First-principles data

With r2SCAN+rVV10, we obtain for the reaction O-VOCl2* + NH3 → O-VOCl(NH2)* + HCl (co-reactant's ligand exchange; following O-H* + VOCl3 → O-VOCl2* + HCl; the grafted V is bonded to one O of the surface) on α-cristobalite SiO2(101) with 4.9 single silanols per nm² (1.63 nm² cell) (remark: this method missed its lab check on barriers) a ΔE‡ (from the adsorbed state) of 1.17 eV, an apparent activation energy (TS relative to the separated reactants) of 0.24 eV, a reverse reaction barrier relative to the adsorbed product state of 0.18 eV and an overall activation energy, largest rise from any state to a later one, with desorption included of 1.51 eV.